{"compound": "cubic Sc-Pt-Pd compound Sc2PtPd", "space_group": "Fm-3m", "system": "(1 1 0) facet, 6.9-Å-thick slab", "method": "HSE06", "WF [eV]": 3.69}
{"compound": "triclinic Ti-Pd compound Ti2Pd5", "space_group": "P-1", "system": "Zr_Ti center, 1/8 substitution", "method": "PBEsol", "electronic density of states near the Fermi level (within about 0.4 eV) [states/eV per atom]": 0.711}
{"compound": "A15 Nb3Ir", "system": "Re_Nb center, 1/24 substitution", "method": "r2SCAN+rVV10", "ΔE_sub [eV]": 0.54}
{"compound": "PtCu3", "space_group": "I4/mmm", "system": "(100) surface, 9.3 Å film", "method": "PBEsol", "surface energy [J/m^2]": 2.01}
{"compound": "WPt8", "space_group": "I4/mmm", "system": "(001) surface, 3.9 Å film", "method": "r2SCAN+SOC", "remark": "doubtful: it includes the strain energy of another functional's geometry", "surface energy [J/m^2]": 2.15}
{"compound": "beta-NaFeO2-type cadmium germanium nitride", "system": "(0 1 0) facet, 13.7-Å-thick slab", "method": "HSE06", "surface energy [J/m^2]": 1.56}
{"compound": "tetragonal Mg-Au-In compound Mg2AuIn", "space_group": "P4/mmm", "system": "Ge_In center, 1/8 substitution", "method": "BLYP", "electronic density of states near the Fermi level (within about 0.4 eV) [states/eV per atom]": 0.334}
{"compound": "Sc4AuCu2Ga", "space_group": "R-3m", "method": "HSE06", "electronic density of states near the Fermi level (within about 0.4 eV) [states/eV per atom]": 0.505}
{"compound": "orthorhombic Hf3Zr6N (hafnium zirconium nitride)", "space_group": "Cmc21", "method": "r2SCAN+SOC", "atomic volume [Å³ per atom]": 21.2}
{"compound": "triclinic Rb4GeO4", "space_group": "P-1", "method": "PBEsol", "hole effective mass m_h* harmonically averaged over directions [m₀]": 4.111}
{"compound": "rhombohedral YBiO3 (yttrium bismuth oxide)", "space_group": "R3c", "system": "Si_Bi center, 1/6 substitution", "method": "MACE-MPA-0 (machine-learned potential)", "ΔE_sub [eV]": -0.25}
{"compound": "tetragonal Ir-Zn-Ga compound Ir3ZnGa2", "space_group": "P4/mmm", "system": "(1 1 0) facet, 6.4-Å-thick slab", "method": "r2SCAN", "mean NN distance [Å]": 2.554, "slab thickness d between the centres of the outermost atoms [Å]": 4.541, "closest atom–atom distance [Å]": 2.498}